Calculated properties

At the optB88-vdW//rev-vdW-DF2 level, the Co(CH2CHCH2)(CO)3* → Co(CH2CHCH2)(CO)2* + CO* step on Si-terminated CoSi2(111) already holding 6.1 CH2CHCH2* per nm² (cell cross-section 1.49 nm^2) (remark: the same calculation in rev-vdW-DF2 missed its lab check on clean surfaces' barriers; the surface itself rearranges; a lower path may have been missed) shows a forward activation barrier from the adsorbed reactant of 1.25 eV and an energy of the activated complex relative to the reactant in the gas phase of 0.59 eV.
According to r2SCAN+rVV10//rev-vdW-DF2, the reaction AlH(CH3)2* → Al(CH3)2* + H* on Al/Ni-terminated NiAl(110) precovered with 1.2 iPr-dad per nm² (1.64 nm² cell, iPr-dad: 1,4-diisopropyl-1,4-diazabutadiene) (remark: the same calculation in rev-vdW-DF2 missed its lab check on clean surfaces' barriers) has a forward activation barrier from the adsorbed reactant of 0.00 eV, an E_a,rev (from separately adsorbed products) of 0.23 eV and an energy of the activated complex relative to the reactant in the gas phase of -2.12 eV.
At the r2SCAN+rVV10//rev-vdW-DF2 level, SiH2Cl2* dissociation to SiHCl2* + H* on the Ru/Si termination of CsCl-type RuSi(110), Cl-precovered at 7.2 nm⁻² (cell cross-section 0.97 nm^2) (remark: the same calculation in rev-vdW-DF2 missed its lab check on clean surfaces' barriers; the layer rearranges into a higher form than its reference, and a lower one may exist; the surface itself rearranges) shows a forward activation barrier from the adsorbed reactant of 0.46 eV.
At the RPBE//rev-vdW-DF2 level, the reaction Al(N(CH3)2)2(Me-amd)* → Al(N(CH3)2)2* + Me-amd* on Al/Cu-terminated θ-CuAl2(101) (Me-amd: N,N'-dimethylacetamidinate) (remark: the surface itself rearranges) shows a forward activation barrier from the adsorbed reactant of 0.44 eV and an energy of the activated complex relative to the reactant in the gas phase of 0.31 eV.
At the RPBE//rev-vdW-DF2 level, the reaction SiH3CH3* → CH3* + SiH3* on Si-terminated PtSi(011) (axes b < a < c) precovered with 3.8 CH3 per nm² (cell cross-section 1.58 nm^2) (remark: the reactant is unbound in this method, so this means little) shows a forward activation barrier from the adsorbed reactant of 1.64 eV.
According to r2SCAN+rVV10//rev-vdW-DF2, Al(CH3)3Cl* → Al(CH3)2Cl* + CH3* on D0₂₃ ZrAl3(110) (Al-terminated) (remark: the same calculation in rev-vdW-DF2 missed its lab check) has a forward activation barrier from the adsorbed reactant of 0.43 eV.
According to optB88-vdW//rev-vdW-DF2, the reaction MoH2Cp2* → MoH2(Cp)* + (Cp)* on Mo/N-terminated β-Mo2N(001) (remark: the same calculation in rev-vdW-DF2 missed its lab check; an adsorbate's ring lies on the surface, and has nearly left its metal; it probably has a faster way to split) has a forward activation barrier from the adsorbed reactant of 0.04 eV.
According to r2SCAN+rVV10//rev-vdW-DF2, bond scission in SiHCH3* to give CH3* and SiH* on NiSi(010) with a mixed Ni–Si termination (axis convention b < a < c) (remark: the same calculation in rev-vdW-DF2 missed its lab check) has a forward activation barrier from the adsorbed reactant of 0.89 eV.
At the rev-vdW-DF2 level, the reaction SiH3CH3* → CH3* + SiH3* on Si-terminated NiSi2(111) precovered with 15.6 Si per nm² (1.15 nm² cell) (remark: this method missed its lab check on clean surfaces' barriers) shows a forward activation barrier from the adsorbed reactant of 1.76 eV and an energy of the activated complex relative to the reactant in the gas phase of 1.52 eV.
At the rev-vdW-DF2 level, splitting of CHCHCCHCO* into co-products CHCHCCH* and CO* on the (100) face of iridium (remark: this method missed its lab check) shows a forward activation barrier from the adsorbed reactant of 0.33 eV.
According to rev-vdW-DF2, the reaction Ru(dmpd)2* → Ru(dmpd)* + dmpd* on Ru(0001) precovered with 5.0 O per nm² (1.59 nm² cell, dmpd: 2,4-dimethylpentadienyl) (remark: this method missed its lab check on clean surfaces' barriers; DFT didn't follow the whole path) has a forward activation barrier from the adsorbed reactant of 0.60 eV.
According to rev-vdW-DF2, the SiHCl3* → SiHCl2* + Cl* step on IrSi(011) with Si termination, axes b < a < c, and 5.1 F per nm² preadsorbed (cell cross-section 1.57 nm^2) (remark: this method missed its lab check on clean surfaces' barriers; the saddle has no imaginary mode on a rigid slab; the saddle is mainly another motion than the bond's breaking) has a forward activation barrier from the adsorbed reactant of 0.94 eV, an E_a,rev (from separately adsorbed products) of 1.57 eV and an energy of the activated complex relative to the reactant in the gas phase of 0.47 eV.